DFT-PBEsol run on FrRbK2Br3Cl [Pm, #6] finished: enthalpy of formation = -1.86 eV per atom
DFT-r2SCAN run on Ti2CrRh (110) surface [P4/mmm, #123], 6.4 Å film finished: workfunction = 4.34 eV
DFT-HSE06 run on Cr2Co (001) surface [I4/mmm, #139], 11.1 Å film finished: calculated bandgap energy = 0.00 eV
HISS run on Au5Sn [R32, #155], point defect Be_Sn, 1 in 4 finished: DOS within ~0.4 eV of EF = 0.220 states/eV per atom